First-principles data

Formula & Space group & Functional & Frequency of the lowest Γ-point optical mode (negative values denote imaginary frequencies) [cm⁻¹] \\
\hline
Cd3MgS3Te & P3m1 & PET-OMAD-S (machine-learned potential) & 26.82 \\
Ba4As2BrI & R-3m & SevenNet-0 (machine-learned potential) & 26.23 \\